Computed values

We ran HSE06@PBE on a sheet of 1T-HfSe2 (P-3m1) (2 layers) and found that its electron affinity is 4.68 eV. We ran HSE06@PBE on a thin film exposing the (110) face of GaSb (gallium antimonide) (ca. 9 Å thick) and found that its ionization potential is 4.81 eV. When the (010) surface plane of TiZrSi$_{2}$ (Pmc2$_{1}$) (d$_{slab}$ = 15.4 Å) is calculated with PW91 (remark: doubtful: it includes the strain energy of another functional's geometry), the surface energy is 2.22 J/m². We ran r²SCAN on the (100) surface plane of VTaN$_{2}$ (Imm2) (d$_{slab}$ = 8.5 Å) (remark: doubtful: it includes the strain energy of another functional's geometry) and found that its surface energy is 3.45 J/m². When the (11-20) surface plane of AlNaSSe (R3m) (d$_{slab}$ = 12.6 Å) is calculated with LDA, the surface energy is 0.60 J/m². When a neutral missing Ru atom in L12 Ru$_{3}$Nb (supercell of 32 atoms, under niobium-rich conditions) is calculated with GGA-PBE, the defect formation energy is 2.10 eV. When ZnMg$_{3}$La$_{4}$ (Im-3m) is calculated with r2SCAN+SOC, the density of states within about 0.4 eV of the Fermi level is 0.955 states/eV per atom. When a two-dimensional (2D) nanosheet of W$_{3}$S$_{4}$Se$_{2}$ (Cm) (1 ML) is calculated with PBE+D3(BJ), the mean distance to the nearest neighbour is 2.437 Å, the height between the outermost atoms is 3.325 Å, the lattice constant a is 3.199 Å and the lattice constant b is 16.61 Å. When the (010) surface of TiPtSi (Pnma) (3.8 Å film) is calculated with GGA-PBE, the surface energy is 2.07 J/m². We ran GGA-PBEsol on neutral interstitial N in AlInN$_{2}$ (P3m1) (36-atom simulation cell) and found that its largest shift of a host atom is 0.724 Å. We ran GGA-PBE on the (010) surface of Pd2Ga (Pnma) (4.1 Å film) and found that its density of states within about 0.2 eV of the Fermi level is 0.473 states/eV per atom. When Sb substituting for Si (8-fold site) in LaMg4Si3 (P4/mmm) (1 in 12) is calculated with GGA-PBEsol, the density of states within about 0.4 eV of the Fermi level is 0.338 states/eV per atom.